Calculated properties

| formula | case | functional | remark | E_reaction (passivation, Cl2 reservoir) at EF = E_midgap of amorphous InGaZnO4, negative for exothermic [eV] | reaction energy of passivation by HCl with release of 1/2 H2, Fermi level at midgap of amorphous InGaZnO4 (negative = exothermic) [eV] |
|---|---|---|---|---|---|
| model 2 of the a-SiO2/a-InGaZnO4 interface with a nearby O vacancy and added Cl | 3.2 Å from interface 1 on the amorphous InGaZnO4 side | r2SCAN meta-GGA | one site in one model; a nearby site is lower; a lower state of another sort isn't counted; a lower structure may be missing; not checked against measurements | -1.97 | -1.00 |